DFT results

Task: estimate the harmonic transition-state theory on rev-vdW-DF2 result for the reaction H2O* + Cl* → HCl* + OH* on Mo/N-terminated β-Mo2N(001) (remark: this method missed its lab check on barriers).
Answer: log10 of the site-normalized backward rate constant in s⁻¹ at unit coverages, 300 °C 12.7